The band of the symmetric N-C stretch of CH3 bonded to N (3 modes per cell) at the reacting site after the step Ge-O-H* + Hf(NMe2)4 → Ge-O-Hf(NMe2)3* + HNMe2 (earlier: GeCl4 binds at O-H and loses Cl as HCl, then H2O replaces the grafted group's Cl with OH, releasing HCl (three times)) on α-cristobalite SiO2(101) with 4.9 single silanols per nm² (1.6 nm² cell) was studied in rev-vdW-DF2 (remark: the product may have lower forms), where its bond length averaged over the stretching bonds equals 1.458 Å.